Calculations on BiCa₂Sb [R3m, no. 160] with MS-B86bl yield a theoretical band gap E_g of 0.0 eV.
With r2SCAN meta-GGA, we obtain for an Ag₂Co₃Cu₂(100) slab [I4mm, no. 107] (film 6.6 angstroms in thickness) a theoretical band gap E_g of 0.0 eV.
With HSE06 hybrid DFT, we obtain for a MnTa₂W(110) slab [Fm-3m, no. 225] (film 11.1 angstroms in thickness) a theoretical band gap E_g of 0.0 eV.
With HSE06 hybrid DFT, we obtain for an AlLuMgO₄(11-20) slab [R3m, no. 160] (film 5.0 angstroms in thickness) a theoretical band gap E_g of 4.5 eV.
With GGA-PBEsol, we obtain for a Co₂Rh(101) slab [P4/nmm, no. 129] (film 10.0 angstroms in thickness) a theoretical band gap E_g of 0.0 eV.
With HISS, we obtain for an AsBaPd(11-20) slab [P-6m2, no. 187] (film 4.3 angstroms in thickness) a theoretical band gap E_g of 0.0 eV.
With HSE06 hybrid DFT, we obtain for a CoPd₂(100) slab [C2/m, no. 12] (film 4.8 angstroms in thickness) a theoretical band gap E_g of 0.0 eV.
Calculations on the (11-20) surface of NbAu2 [P6/mmm] (6.9 Å film) with HSE06 hybrid DFT yield a theoretical band gap E_g of 0.0 eV.